crystal, case, theory, remark, result
wet-etch step in which H3PO4 in water breaks the Zr-O bond of the ZrO2 cluster model Zr(OH)2F-OZr(OH)3, "extra explicit waters: 3, etchant: 1 M, path: new group binds to the metal first", ωB97M-V/SMD//B3LYP-D4, "this method missed its lab check; the metal has fewer neighbors than in many solids, so may react far more easily than its film; the metal may hold too few waters; ωB97M-V's barriers on metals are below measured ones; forms with a further bridge, which can be much lower, were left out", gas-phase electronic contribution to ΔG‡ at 25 °C 191.4 kJ mol⁻¹; implicit-solvent correction to the activation free energy at 25 °C -136.2 kJ mol⁻¹; zero-point energy contribution to the Gibbs free energy of activation at 25 °C -7.1 kJ mol⁻¹; thermal enthalpy correction to ΔG‡ (excluding ZPE) at 25 °C -1.6 kJ mol⁻¹; entropic barrier −TΔS‡ at 25 °C 2.9 kJ mol⁻¹
reaction of the HF2⁻ anion with Sn(OH)F2–OSn(OH)3 (model compound for SnO2) that cleaves the Sn–O linkage in water, "extra explicit waters: 3, etchant: 1 M, path: new group binds to the metal first", ωB97M-V/SMD//B3LYP-D4, "this method missed its lab check; the metal has fewer neighbors than in many solids, so may react far more easily than its film; the metal may hold too few waters; ωB97M-V's barriers on metals are below measured ones; forms with a further bridge, which can be much lower, were left out", gas-phase electronic contribution to ΔG‡ at 25 °C 90.4 kJ mol⁻¹; implicit-solvent correction to the activation free energy at 25 °C -12.9 kJ mol⁻¹; zero-point energy contribution to the Gibbs free energy of activation at 25 °C -1.2 kJ mol⁻¹; thermal enthalpy correction to ΔG‡ (excluding ZPE) at 25 °C -1.5 kJ mol⁻¹; entropic barrier −TΔS‡ at 25 °C 3.5 kJ mol⁻¹
silicon–hydrogen bond scission in SiH(OH)2-H on reaction with OH⁻ under aqueous conditions, "associative attack at 1 molar etchant, with 3 more water molecules included explicitly", ωB97M-V/SMD//B3LYP-D4, this method missed its lab check, gas-phase electronic contribution to ΔG‡ at 25 °C 33.9 kJ mol⁻¹; implicit-solvent correction to the activation free energy at 25 °C 11.9 kJ mol⁻¹; zero-point energy contribution to the Gibbs free energy of activation at 25 °C -3.1 kJ mol⁻¹; thermal enthalpy correction to ΔG‡ (excluding ZPE) at 25 °C -2.5 kJ mol⁻¹; entropic barrier −TΔS‡ at 25 °C 5.7 kJ mol⁻¹
Ti–N hydrolysis step in wet etching of surface-oxidized titanium nitride by aqueous acid (H3O⁺ on the TiF3-NH2 cluster), "3 extra explicit H2O, [etchant] = 1 M, hydrolysis pathway", ωB97M-V/SMD//B3LYP-D4, "this method missed its lab check; the metal has fewer neighbors than in many solids, so may react far more easily than its film; the metal may hold too few waters; ωB97M-V's barriers on metals are below measured ones", gas-phase electronic contribution to ΔG‡ at 25 °C 70.3 kJ mol⁻¹; implicit-solvent correction to the activation free energy at 25 °C -5.6 kJ mol⁻¹; zero-point energy contribution to the Gibbs free energy of activation at 25 °C -2.4 kJ mol⁻¹; thermal enthalpy correction to ΔG‡ (excluding ZPE) at 25 °C 1.6 kJ mol⁻¹; entropic barrier −TΔS‡ at 25 °C -3.4 kJ mol⁻¹
HF attack in aqueous solution that breaks the Si–Si bond of SiH2-Si on a (100)-type edge of a ten-atom silicon cage passivated with hydrogen, "associative attack at 1 molar etchant, with 3 more water molecules included explicitly", ωB97M-V/SMD//B3LYP-D4, "this method missed its lab check; rough, as its top isn't a saddle", gas-phase electronic contribution to ΔG‡ at 25 °C 103.0 kJ mol⁻¹; implicit-solvent correction to the activation free energy at 25 °C -66.0 kJ mol⁻¹; zero-point energy contribution to the Gibbs free energy of activation at 25 °C 6.0 kJ mol⁻¹; thermal enthalpy correction to ΔG‡ (excluding ZPE) at 25 °C 1.7 kJ mol⁻¹; entropic barrier −TΔS‡ at 25 °C 49.3 kJ mol⁻¹
hydrolytic cleavage of the zirconium–oxygen bond of the ZrO2 model compound Zr(OH)3-OZr(OH)3 by H2O in an aqueous medium, "+3 explicit H2O, pure H2O, hydrolysis", ωB97M-V/SMD//B3LYP-D4, "this method missed its lab check; the metal has fewer neighbors than in many solids, so may react far more easily than its film; the metal may hold too few waters; ωB97M-V's barriers on metals are below measured ones; forms with a further bridge, which can be much lower, were left out", gas-phase electronic contribution to ΔG‡ at 25 °C 24.3 kJ mol⁻¹; implicit-solvent correction to the activation free energy at 25 °C 23.3 kJ mol⁻¹; zero-point energy contribution to the Gibbs free energy of activation at 25 °C 0.5 kJ mol⁻¹; entropic barrier −TΔS‡ at 25 °C 9.1 kJ mol⁻¹
the aqueous oxidation of the Si-Ge bond of SiH(GeH3)2-GeH3 (a cluster model of SiGe) by H2SO5, "3 further explicit waters, etchant at 1 mol/L, its parts already together, one-step oxidation", ωB97M-V/SMD//B3LYP-D4, this method missed its lab check; ωB97M-V's barriers for Ge and SiGe are far above those from measured etch rates, gas-phase electronic contribution to ΔG‡ at 25 °C 189.6 kJ mol⁻¹; implicit-solvent correction to the activation free energy at 25 °C -96.4 kJ mol⁻¹; zero-point energy contribution to the Gibbs free energy of activation at 25 °C -5.7 kJ mol⁻¹; thermal enthalpy correction to ΔG‡ (excluding ZPE) at 25 °C 1.3 kJ mol⁻¹; entropic barrier −TΔS‡ at 25 °C 53.9 kJ mol⁻¹
aqueous cleavage of the Si-N bond of SiCl(OH)2-NHSiH3 (a cluster model of nitride with leftover Cl) by HF2⁻ with NH4⁺, "3 extra explicit H2O, [preassociated etchant] = 1 M, associative mechanism", ωB97M-V/SMD//B3LYP-D4, this method missed its lab check; ωB97M-V's Si-N barriers are far below those from measured etch rates, gas-phase electronic contribution to ΔG‡ at 25 °C -37.6 kJ mol⁻¹; implicit-solvent correction to the activation free energy at 25 °C 9.0 kJ mol⁻¹; zero-point energy contribution to the Gibbs free energy of activation at 25 °C 10.0 kJ mol⁻¹; thermal enthalpy correction to ΔG‡ (excluding ZPE) at 25 °C -2.8 kJ mol⁻¹; entropic barrier −TΔS‡ at 25 °C 59.9 kJ mol⁻¹
Si-H bond cleavage in SiH3-H by HF in the presence of H3O⁺ in water, "direct reaction with 1 M pre-associated etchant without forming an adduct, 3 extra explicit solvent waters", ωB97M-V/SMD//B3LYP-D4, this method missed its lab check, gas-phase electronic contribution to ΔG‡ at 25 °C 115.8 kJ mol⁻¹; implicit-solvent correction to the activation free energy at 25 °C -68.0 kJ mol⁻¹; zero-point energy contribution to the Gibbs free energy of activation at 25 °C 7.0 kJ mol⁻¹; thermal enthalpy correction to ΔG‡ (excluding ZPE) at 25 °C -1.3 kJ mol⁻¹; entropic barrier −TΔS‡ at 25 °C 42.7 kJ mol⁻¹
aqueous Si–N bond cleavage in Si(NH2)3-NH2 (Si3N4 cluster model) by H2O with the assistance of H3PO4, "associative attack at 1 molar etchant, with 3 more water molecules included explicitly", ωB97M-V/SMD//B3LYP-D4, this method missed its lab check; ωB97M-V's Si-N barriers are far below those from measured etch rates, gas-phase electronic contribution to ΔG‡ at 25 °C 105.3 kJ mol⁻¹; implicit-solvent correction to the activation free energy at 25 °C -42.2 kJ mol⁻¹; zero-point energy contribution to the Gibbs free energy of activation at 25 °C -17.3 kJ mol⁻¹; thermal enthalpy correction to ΔG‡ (excluding ZPE) at 25 °C 4.2 kJ mol⁻¹; entropic barrier −TΔS‡ at 25 °C -11.4 kJ mol⁻¹
reaction of the HF2⁻ anion with Si(GeH3)3–OH (model compound for SiGe) that cleaves the Si–O linkage in water, "associative attack at 1 molar etchant, with 3 more water molecules included explicitly", ωB97M-V/SMD//B3LYP-D4, this method missed its lab check, gas-phase electronic contribution to ΔG‡ at 25 °C -62.1 kJ mol⁻¹; implicit-solvent correction to the activation free energy at 25 °C 54.0 kJ mol⁻¹; zero-point energy contribution to the Gibbs free energy of activation at 25 °C 0.3 kJ mol⁻¹; thermal enthalpy correction to ΔG‡ (excluding ZPE) at 25 °C -0.6 kJ mol⁻¹; entropic barrier −TΔS‡ at 25 °C 57.8 kJ mol⁻¹
wet-etch step in which aqueous F⁻ breaks the Ge-O bond of Ge(OH)F2-OSiH3 (cluster model for SiGe oxide), "associative attack at 1 molar etchant, with 3 more water molecules included explicitly", ωB97M-V/SMD//B3LYP-D4, this method missed its lab check, gas-phase electronic contribution to ΔG‡ at 25 °C 142.5 kJ mol⁻¹; implicit-solvent correction to the activation free energy at 25 °C -109.8 kJ mol⁻¹; zero-point energy contribution to the Gibbs free energy of activation at 25 °C -6.3 kJ mol⁻¹; thermal enthalpy correction to ΔG‡ (excluding ZPE) at 25 °C -2.2 kJ mol⁻¹; entropic barrier −TΔS‡ at 25 °C 7.4 kJ mol⁻¹
"Si–Cl bond-breaking reaction of Si(SiH3)3–Cl, a cluster model for Si following halogen-based etching, with OH⁻(aq)", "associative attack at 1 molar etchant, with 4 more water molecules included explicitly", ωB97M-V/SMD//B3LYP-D4, "this method missed its lab check; rough, as its top isn't a saddle", gas-phase electronic contribution to ΔG‡ at 25 °C -62.3 kJ mol⁻¹; implicit-solvent correction to the activation free energy at 25 °C 39.5 kJ mol⁻¹; zero-point energy contribution to the Gibbs free energy of activation at 25 °C 4.4 kJ mol⁻¹; thermal enthalpy correction to ΔG‡ (excluding ZPE) at 25 °C 2.3 kJ mol⁻¹; entropic barrier −TΔS‡ at 25 °C 45.8 kJ mol⁻¹